Experiment gives WO3 (P21/c) a smallest direct gap of 3.5 eV (direct optical gap, photoelectrochemical) and a band gap of 2.8 eV (approximate). According to HSE, monoclinic WO3 (space group P21/c) has a calculated direct gap E$_g$^dir of 2.93 eV, a calculated band gap in the presence of spin-orbit coupling of 2.85 eV and a calculated SOC-corrected minimum direct gap of 2.85 eV.